DFT results

Calculations on a Ga atom (bonded to 5 O at 1.84 to 2.11 Å) in amorphous GaZnO_x (Ga/Zn = 1/5) (defect-free, quenched sample 3) with r2SCAN with semicore states (remark: such values missed their lab check; a learned potential made the glass) yield a quadrupole interaction constant C_Q of the ⁷¹Ga nucleus of 8.5 MHz. With r²SCAN, we obtain for a Ga atom (bonded to 4 O; 3.90 Å from the defect) at an O vacancy (charge 0; the missing O was bonded to 2 Ga and 1 Zn; nearest metals Ga at 1.6 Å, Ga at 1.6 Å, Zn at 2.3 Å, Ga at 2.9 Å and Ga at 3.2 Å) in amorphous GaZnO_x (Ga/Zn = 5/1) (remark: such values missed their lab check; a learned potential made the glass) a quadrupole interaction constant C_Q of the ⁷¹Ga nucleus of -11.0 MHz and an electric-field-gradient (EFG) asymmetry η of 0.45. With r²SCAN, we obtain for a Ga atom (bonded to 5 O; to 4 O without the defect; 3.34 Å from the defect) at an O vacancy (charge +2; the missing O was bonded to 3 Ga; nearest metals Ga at 1.8 Å, Ga at 2.0 Å, Ga at 2.3 Å, Ga at 2.5 Å and Ga at 3.2 Å) in amorphous InGaO_x (In/Ga = 1/5) (remark: such values missed their lab check; a learned potential made the glass; includes a lasting rearrangement of the glass) a quadrupole interaction constant C_Q of the ⁷¹Ga nucleus of 25.3 MHz and an electric-field-gradient (EFG) asymmetry η of 0.67. With r²SCAN, we obtain for a Ga atom (bonded to 4 O; 4.00 Å from the defect) at an O vacancy with one H 3.9 Å away (charge -1; as H on metal; the missing O was bonded to 3 Ga; the metals nearest to the vacant site are Ga at 1.3 Å, Ga at 1.5 Å, Zn at 1.8 Å, Zn at 3.2 Å and Zn at 3.3 Å) in amorphous Ga-Zn oxide (Ga:Zn = 1:1) (remark: such values missed their lab check; a learned potential made the glass; metals trap two of the electrons) a quadrupole interaction constant C_Q of the ⁷¹Ga nucleus of 18.6 MHz and an electric-field-gradient (EFG) asymmetry η of 0.74. With r²SCAN, we obtain for a Ga atom (bonded to 4 O; 2.73 Å from the defect) at interstitial H (charge +1; as a hydroxyl; nearest metals Ga at 2.4 Å, In at 2.6 Å, Ga at 2.7 Å, Ga at 2.7 Å and In at 3.2 Å) in amorphous 3:2:1 indium-gallium-zinc oxide (remark: such values missed their lab check; a learned potential made the glass) a quadrupole interaction constant C_Q of the ⁷¹Ga nucleus of -26.9 MHz and an electric-field-gradient (EFG) asymmetry η of 0.55. With LAK on r2SCAN geometries, we obtain for a Ga atom (bonded to 4 O; 2.21 Å from the defect) at an O vacancy (charge 0; the missing O was bonded to 3 Ga; nearest metals Ga at 2.2 Å, Ga at 2.3 Å, Ga at 2.3 Å, Zn at 2.8 Å and Ga at 3.1 Å) in amorphous In-Ga-Zn oxide (In:Ga:Zn = 1:4:1) (remark: such values missed their lab check; a learned potential made the glass; includes a lasting rearrangement of the glass) a quadrupole interaction constant C_Q of the ⁷¹Ga nucleus of 24.8 MHz. With HSE06 on r2SCAN geometries, we obtain for a Ga atom (bonded to 4 O; 3.93 Å from the defect) at an O vacancy holding two H (charge +2; as one H on metal and a hydroxyl; the missing O was bonded to 2 Ga and 2 Zn; nearest metals Ga at 1.9 Å, Zn at 1.9 Å, Ga at 2.4 Å, Zn at 2.5 Å and Zn at 3.3 Å) in amorphous Ga-Zn oxide (Ga:Zn = 2:1) (remark: such values missed their lab check; a learned potential made the glass; the sign means little, as η is near 1) a quadrupole interaction constant C_Q of the ⁷¹Ga nucleus of -14.6 MHz. Calculations on a Ga atom (bonded to 4 O at 1.82 to 1.87 Å) (the higher in coupling of 2 such) in amorphous 2:3:1 indium-gallium-zinc oxide (defect-free, quenched sample 5) with LAK on r2SCAN geometries (remark: such values missed their lab check; a learned potential made the glass) yield a quadrupole interaction constant C_Q of the ⁷¹Ga nucleus of 7.5 MHz. With r²SCAN, we obtain for a Ga atom (bonded to 4 O; 3.53 Å from the defect) at interstitial H (charge +1; as a hydroxyl; nearest metals Ga at 2.3 Å, Ga at 2.4 Å, In at 2.8 Å, Ga at 3.0 Å and Ga at 3.0 Å) in amorphous In-Ga oxide (In:Ga = 1:2) (remark: such values missed their lab check; a learned potential made the glass; the sign means little, as η is near 1) a quadrupole interaction constant C_Q of the ⁷¹Ga nucleus of 28.3 MHz and an electric-field-gradient (EFG) asymmetry η of 0.90. With r²SCAN, we obtain for a Ga atom (bonded to 4 O; 4.00 Å from the defect) at an O vacancy holding two H (charge 0; as two H on metals; the missing O was bonded to 3 Ga; nearest metals Ga at 1.8 Å, Ga at 1.9 Å, Ga at 2.0 Å, Ga at 2.8 Å and Ga at 3.2 Å) in non-crystalline Ga2O3 (remark: such values missed their lab check; a learned potential made the glass) a quadrupole interaction constant C_Q of the ⁷¹Ga nucleus of 13.6 MHz and an electric-field-gradient (EFG) asymmetry η of 0.86. With LAK on r2SCAN geometries, we obtain for a Ga atom (bonded to 4 O; 3.93 Å from the defect) at an O vacancy with one H 3.3 Å away (charge -1; as H on metal; the missing O was bonded to 2 Ga and 1 Zn; the metals nearest to the vacant site are In at 1.5 Å, Ga at 1.8 Å, Zn at 2.1 Å, In at 3.2 Å and Ga at 3.3 Å) in amorphous 1:2:1 indium-gallium-zinc oxide (remark: such values missed their lab check; a learned potential made the glass; metals trap two of the electrons, and in HSE06 such forms are almost never as stable as charge +1; the sign means little, as η is near 1) a quadrupole interaction constant C_Q of the ⁷¹Ga nucleus of -11.6 MHz. With HSE06 on r2SCAN geometries, we obtain for a Ga atom (bonded to 4 O; 3.04 Å from the defect) at an O vacancy holding one H (charge -1; as H on metal; the missing O was bonded to 1 Ga and 2 Zn; nearest metals Zn at 1.5 Å, Ga at 1.6 Å, Zn at 1.9 Å, Ga at 3.2 Å and Zn at 3.2 Å) in amorphous GaZnO_x (Ga/Zn = 1/2) (remark: such values missed their lab check; a learned potential made the glass; metals trap two of the electrons, and in HSE06 such forms are almost never as stable as charge +1) a quadrupole interaction constant C_Q of the ⁷¹Ga nucleus of 11.9 MHz. With r²SCAN, we obtain for a Ga atom (neighbours O at 1.79, 1.90, 1.91 and 1.94 Å; nearest metal Ga at 2.81 Å; 2.4 Å from the defect) at an O vacancy (charge +2; the missing O was bonded to 1 Ga and 2 Zn; nearest metals Zn at 1.8 Å, Ga at 2.4 Å, Zn at 2.5 Å, Zn at 2.7 Å and Ga at 2.8 Å) in amorphous In-Ga-Zn oxide (In:Ga:Zn = 1:3:6) (remark: such values missed their lab check; a learned potential made the glass; includes a lasting rearrangement of the glass; the sign means little, as η is near 1) a quadrupole interaction constant C_Q of the ⁷¹Ga nucleus of 29.2 MHz and an electric-field-gradient (EFG) asymmetry η of 0.98.